Computed values

DFT (r2SCAN) gives cubic Ra2LaMoO6 [Fm-3m] a lowest ω_opt(Γ) (< 0 if imaginary) of 35.32 1/cm.
HSEsol gives orthorhombic Hf2PdSi2 [Immm] a lowest ω_opt(Γ) (< 0 if imaginary) of 123.7 1/cm.
DFT (PBEsol) gives tetragonal NbSbP2O10 [P4mm] (+1.6% equibiaxial strain in (001), other strain components zero) a lowest ω_opt(Γ) (< 0 if imaginary) of 11.92 1/cm.
DFT (PBEsol) gives monoclinic Ca5NbO6 [C2/m] a lowest ω_opt(Γ) (< 0 if imaginary) of 179.1 1/cm.
WC predicts that Ta3In [P4/mmm] has a lowest ω_opt(Γ) (< 0 if imaginary) of 109.3 1/cm.
DFT (r2SCAN) predicts that rhombohedral Ag2PbGeCl6 [R3] has a lowest ω_opt(Γ) (< 0 if imaginary) of 29.11 1/cm.
DFT (r2SCAN) gives cubic TaMn4Pt [F-43m] a lowest ω_opt(Γ) (< 0 if imaginary) of 120.8 1/cm.
DFT (PBEsol) gives tetragonal Mg6CuAg [I4/mmm] a lowest ω_opt(Γ) (< 0 if imaginary) of 53.71 1/cm.